Calculated properties

Compound	Symmetry	Theory	Magnetic moment [μB per atom]
Zn2LuKGe2	P-6m2	DFT-r2SCAN	0.00
NaMgBeF5	C2/c	DFT-r2SCAN	0.00
TiV3C2As2	P3m1	DFT-r2SCAN	0.00
HfScP2	R-3m	DFT-r2SCAN	0.00
LiB3	P6/mmm	DFT-r2SCAN	0.00
Ir2Ba	P6/mmm	r²SCAN+rVV10	0.00
TiCu2Si2	I4/mmm	r²SCAN+rVV10	0.00
BiTeO3F	P2_1/c	r²SCAN+D4	0.00
PtPbO3	Fd-3m	DFT-r2SCAN	0.00
TaLiOF4	C2	DFT-r2SCAN	0.00
SrRe2O8	P-3	DFT-r2SCAN	0.00
LiMgPS4	I-4	DFT-PBEsol	0.00
RbCsSeO3	P-3m1	DFT-r2SCAN	0.00
Bi2CsClF6	Imm2	r²SCAN+rVV10	0.00
Ga4SiS4	I-4	r²SCAN+rVV10	0.00
In2CaP2	R-3m	DFT-r2SCAN	0.00
Tl2C2O4 (thallium(I) oxalate)	P2_1/c	r²SCAN+rVV10	0.00
NaGeNS	Pmn2_1	r²SCAN+rVV10	0.00
SnHgNa2S4	I-42m	DFT-r2SCAN	0.00
GaNiBaCs	Cmcm	DFT-r2SCAN	0.10
Cs2Au2Hg	Cm	DFT-r2SCAN	0.00
pyrite-type palladium diantimonide	-	DFT-r2SCAN	0.00
Ba(SCN)2 (barium thiocyanate)	Pmn2_1	DFT-r2SCAN	0.00
In7Ta4F24	P-1	r²SCAN+rVV10	0.00
Zr2BaSbTe5	Imm2	r²SCAN+rVV10	0.00
ordered ZnGe0.5Si0.5As2	I-4	r²SCAN+rVV10	0.00
CsCl-type indium bismuthide	-	r²SCAN+rVV10	0.00
AlCuMg	Cmcm	DFT-r2SCAN	0.00
Pd2Nb	Immm	r²SCAN+rVV10	0.00
Li2NiNCl	P4/mmm	DFT-r2SCAN	0.00
B2 BePd	Pm-3m	r²SCAN+rVV10	0.00
Mg2PdO4	Imma	DFT-r2SCAN	0.00